DFT results

DFT-r2SCAN gives ordered FeTe0.75Se0.25S (space group Cm, monoclinic) a density of states within about 0.4 eV of the Fermi energy of 0.511 states/eV per atom and an enthalpy of mixing ΔH_mix from the P2/m end members FeSeS and FeTeS of 17.20 meV per atom. DFT-r2SCAN predicts that CsRb3Sr4Sb4 (space group I4mm) has a hole eff. mass (directional harmonic avg.) of 0.949 m_e, a Voigt–Reuss–Hill shear modulus of 7.11 GPa, an E_Hill of 18.64 GPa, an enthalpy of mixing ΔH_mix from the P4/nmm end members RbSrSb and CsSrSb of 1.365 meV per atom, a VRH Poisson's ratio of 0.310 and a polycrystalline longitudinal sound velocity of 2.665 km/s. DFT-HSE06 gives a neutral Zn-on-Sc antisite in ScPt2Zn2Ga2 (space group R-3m) (28-atom cell, from the pure elements) (remark: doubtful: it includes the strain energy of another functional's geometry) a ΔEf of 2.09 eV. HSEsol predicts that Cu2CdGeSe2S2 (space group Fmm2, orthorhombic) has a median photon energy hν for optical transitions of 5.127 eV. DFT-PBEsol gives Ba on the Sr site (Ba_Sr) in SrMg5 (space group P6/mmm, hexagonal) (1 in 12) a substitutional energy of -0.11 eV. rVV10 gives Zr on the Ti site (Zr_Ti) in 1T-TiTe2 (1 in 9) a density of states within about 0.4 eV of the Fermi energy of 0.562 states/eV per atom. DFT-r2SCAN predicts that the (11-20) surface of CoAg (space group P3m1) (8.1 Å film) has a density of states within about 0.2 eV of the Fermi energy of 0.523 states/eV per atom, a near-EF spin polarization of -47.25 % and a maximum spin magnetic moment on a single atom of 2.137 μB. DFT-HSE06 gives Nb2W2Mo3C7 (space group P3m1) a heat of formation of -0.20 eV atom⁻¹.